Simulation summary

At the DD-PBE0 on HSE06 geometries level, Ti on Al's site next to Y on Al's site in wurtzite AlN [P63mc] (charge -1, spin 1, about Cs symmetry) shows a total net spin on aluminum atoms of 0.18 electrons, a total net spin on nitrogen atoms of 0.26 electrons, a total net spin on titanium atoms of 1.50 electrons and a total net spin on yttrium atoms of 0.06 electrons.